DFT results

Calculations on CoFeMn2 [Pmmm] with SevenNet-l3i5 (machine-learned potential) (remark: doubtful: it relaxed to a cell whose proportions differ from the given one's by over 8%) yield a ΔEf of 0.05 eV/atom.
With GGA-PBEsol, we obtain for TaMoSe2Te2 [P-6m2] (remark: doubtful: it includes the strain energy of another functional's geometry) a ΔEf of -0.47 eV/atom.
With RPBE, we obtain for Ni6BSn2 [P-62m] (remark: doubtful: it includes the strain energy of another functional's geometry) a ΔEf of -0.10 eV/atom.
Calculations on CdPdSi [Fmmm] with AM05 (remark: doubtful: it includes the strain energy of another functional's geometry) yield a ΔEf of -0.21 eV/atom.
Calculations on MoNbTe4 [P2_1/m] with rVV10 yield a ΔEf of -0.26 eV/atom.
Calculations on GaInO3 [R32] with r²SCAN (remark: doubtful: it includes the strain energy of another functional's geometry) yield a ΔEf of -1.93 eV/atom.
Calculations on TiHf2Te6 [P-3m1] with r2SCAN+D3(BJ) yield a ΔEf of -0.93 eV/atom.
With LDA, we obtain for YScO3 [P3m1] a ΔEf of -3.90 eV/atom.
Calculations on Cu2CoSn [Fm-3m] with LDA (remark: doubtful: it includes the strain energy of another functional's geometry) yield a ΔEf of 0.25 eV/atom.
With GGA-PBE, we obtain for TiZrN2 [P2/m] a ΔEf of -1.70 eV/atom.
Calculations on Hf2PbCaO6 [P4/mmm] with SevenNet-0+D3(BJ) (machine-learned potential) yield a ΔEf of -3.01 eV/atom.
With PET-OMat-S (machine-learned potential), we obtain for RuAuAg2 [Pmm2] a ΔEf of 0.34 eV/atom.
With GGA-PBE, we obtain for MoVS4 [C2/m] (remark: doubtful: it includes the strain energy of another functional's geometry) a ΔEf of -0.81 eV/atom.
Calculations on HfFeF7 [P2_1/m] with PBE+U yield a ΔEf of -3.41 eV/atom.
Calculations on NiPt3GeSi3 [Pm] with r²SCAN yield a ΔEf of -0.58 eV/atom.
Calculations on TiWS3Se [P3m1] with rev-vdW-DF2 yield a ΔEf of -0.98 eV/atom.